Formula  Space group  Case  Functional  Formation energy E$_{f}$ [eV]
SnGeSi$_{4}$  P2$_{1}$  neutral Si-site vacancy (next to 2 Ge and 2 Sn), 24-atom cell, chemical potentials of the pure elements  DFT (r2SCAN)  2.11